Simulation summary

Compound & Symmetry & System & Theory & Remark & Result & measured \\
\hline
Ir2TlSi2 & P-3m1 & - & GGA-PBEsol & - & a-axis lattice constant 4.485 Å; mass per unit volume 12.73 g/cm3; mean nearest-neighbour (NN) spacing 2.406 Å & - \\
SnGeSSe & Pm & (001) in-plane biaxial strain of -2% & HSE06@PBE & - & calculated bandgap 0.76 eV & - \\
InTe & - & sheet & GGA-PBE & without LO-TO splitting & maximum zone-center phonon frequency (no LO-TO splitting) 195 1/cm & - \\
Cs2TlBiF6 & Fm-3m & - & DFT-LDA & - & E$_f$ -2.56 eV per atom & - \\
hexagonal gallium monophosphide & - & - & DFT-LDA & - & E$_f$ -0.42 eV per atom & GaP (cubic, F-43m): formation enthalpy = -102 kJ/mol, or -0.529 eV/atom \\
InAs (indium monoarsenide) & - & (001) in-plane biaxial strain of -2.4% & r2SCAN+D3(BJ) & - & strain energy per atom 8.480 meV/atom; average in-plane stress (tensile positive) -2.068 GPa & - \\
MoSSe & - & nanosheet & WC & doubtful & ionization potential (IP) 6.03 eV & - \\
Fe$_2$PdNi & P4/mmm & - & GGA-PBEsol & - & E$_f$ 0.09 eV per atom & - \\
HfGeSi$_2$O$_8$ & Immm & - & r2SCAN meta-GGA & - & directional harmonic mean hole mass ⟨1/m$_h$*⟩⁻¹ 1.514 m₀ & - \\
SbSBr (antimony sulfide bromide) & Pnma & fixed SbSI cell & rev-vdW-DF2 & doubtful & directional harmonic mean hole mass ⟨1/m$_h$*⟩⁻¹ 1.020 m₀ & - \\
Si5C4Ge & I-4 & +0.5% biaxial strain in the (001) plane & GGA-PBE & - & a-axis lattice constant 7.308 Å; cell length c 4.610 Å; mass per unit volume 3.522 g/cm3; mean nearest-neighbour (NN) spacing 1.965 Å; minimum distance from Ge to its nearest neighbors 2.273 Å; longest Ge–neighbour distance in the first coordination sphere 2.273 Å & - \\
WMo5 & P2/m & -1.5% uniaxial strain along [100], other dimensions held & GGA-PBEsol & - & mean nearest-neighbour (NN) spacing 2.676 Å; minimum distance from Mo to its nearest neighbors 2.676 Å; longest Mo–neighbour distance in the first coordination sphere 2.716 Å & - \\